First-principles data

- Pb2PoSe (space group Fd-3m): r2SCAN+rVV10 lowest optic-mode frequency ω_opt,min 23 cm⁻¹, highest Γ-point phonon frequency including LO–TO splitting 131 cm⁻¹
- wolframite-type ScNbO4 (space group P2/c, no. 13): r2SCAN+rVV10 lowest optic-mode frequency ω_opt,min 142 cm⁻¹, highest Γ-point phonon frequency including LO–TO splitting 858 cm⁻¹